First-principles data

compound	space group	case	method	remark	result
α-Al$_{2}$O$_{3}$	No. 167	silicon substituting for aluminum adjacent to a hydrogen interstitial defect (Si$_{Al}$–H$_{i}$), net spin 1 μB at charge +1 and 0 μB at charge 0, in a metastable form at charge 0	HSE06	one charge is never the lowest (negative U); such barriers missed their lab check, and real ones can be far lower	classical thermal barrier for electron capture from the 1D configuration-coordinate model, starting charge state +1 0.22 eV; electron capture barrier from Marcus theory (initial charge state +1) 0.15 eV; classical barrier for hole capture at charge state 0 (configuration-coordinate diagram) 0.57 eV; activation barrier for capture of a hole at charge 0, Marcus model 0.45 eV
alpha-quartz SiO2	P3221	C on O's site next to interstitial K, net spin 1 μB at charge +2 and 2 μB at charge +1, in a metastable form at charge +1	r²SCAN	it has rearranged away from the named sites; a lower electronic state was found; one vibration describes it poorly; such barriers missed their lab check, and real ones can be far lower	classical barrier for hole capture at charge state +1 (configuration-coordinate diagram) 0.44 eV
monoclinic HfO$_{2}$	-	carbon substituting for oxygen adjacent to silicon substituting for hafnium (C$_{O}$–Si$_{Hf}$), on the O site with 4 Hf neighbours at a mean 2.20 Å, net spin 1 μB at charge -1 and 0 μB at charge -2	HISS	one charge is never the lowest (negative U); the host also self-traps holes; from an extrapolated curve; such barriers missed their lab check, and real ones can be far lower	classical barrier for hole capture at charge state -2 (configuration-coordinate diagram) 2.09 eV
Ga1 N1	-	phosphorus substituting for nitrogen adjacent to a native gallium interstitial (P$_{N}$–Ga$_{i}$), net spin 1 μB at charge +2 and 0 μB at charge +1	HISS	one charge is never the lowest (negative U); such barriers missed their lab check, and real ones can be far lower	classical thermal barrier for electron capture from the 1D configuration-coordinate model, starting charge state +2 0.36 eV; electron capture barrier from Marcus theory (initial charge state +2) 0.22 eV; classical barrier for hole capture at charge state +1 (configuration-coordinate diagram) 0.55 eV; activation barrier for capture of a hole at charge +1, Marcus model 0.42 eV
β-Ga$_{2}$O$_{3}$	-	cadmium substituting for gallium (Cd$_{Ga}$), on the Ga site with 6 O neighbours at a mean 2.00 Å, net spin 1 μB at charge 0 and 0 μB at charge -1	HSE06	the host also self-traps holes; from an extrapolated curve; such barriers missed their lab check, and real ones can be far lower	classical barrier for hole capture at charge state -1 (configuration-coordinate diagram) 0.03 eV
wurtzite ZnO	P63mc	Os on Zn's site, net spin 2 μB at charge +2 and 3 μB at charge +1, in a metastable form at charge +2	DD-r2SCAN	a lower electronic state was found; the spin is unsure; from an extrapolated curve; such barriers missed their lab check, and real ones can be far lower	classical thermal barrier for electron capture from the 1D configuration-coordinate model, starting charge state +2 0.03 eV; electron capture barrier from Marcus theory (initial charge state +2) 0.02 eV; classical barrier for hole capture at charge state +1 (configuration-coordinate diagram) 0.50 eV; activation barrier for capture of a hole at charge +1, Marcus model 0.24 eV
wurtzite BeO	No. 186	boron substituting for beryllium (B$_{Be}$), net spin 0 μB at charge -3 and 1 μB at charge -4, in a metastable form at charge -3	HSE06	the same atoms are lower as another defect; an unsure charge correction; such barriers missed their lab check, and real ones can be far lower	classical thermal barrier for electron capture from the 1D configuration-coordinate model, starting charge state -3 0.07 eV; electron capture barrier from Marcus theory (initial charge state -3) 0.04 eV
β-Si$_{3}$N$_{4}$	-	carbon substituting for silicon adjacent to carbon substituting for silicon (C$_{Si}$–C$_{Si}$), net spin 0 μB at charge 0 and 1 μB at charge -1, in a metastable form at charge 0	r²SCAN	one charge is never the lowest (negative U); the pair isn't bound at some charges; such barriers missed their lab check, and real ones can be far lower	classical thermal barrier for electron capture from the 1D configuration-coordinate model, starting charge state 0 1.63 eV; electron capture barrier from Marcus theory (initial charge state 0) 1.02 eV; classical barrier for hole capture at charge state -1 (configuration-coordinate diagram) 0.70 eV; activation barrier for capture of a hole at charge -1, Marcus model 0.65 eV